HSE06 hybrid DFT gives orthorhombic HgMg2Te3 in No. 43 a calculated band gap of 1.99 eV.

HSE06 hybrid DFT gives orthorhombic Al3InN4 in No. 31 a calculated band gap of 3.98 eV.